DFT results

We ran MACE-MPA-0 (machine-learned potential) on tetragonal VPt₇Ge₂ in I4/mmm and found that its cell volume per atom is 16.2 Å^3/atom. We ran HSE06 hybrid DFT on orthorhombic CdMgSeTe in Pmn2₁ and found that its cell volume per atom is 30.6 Å^3/atom.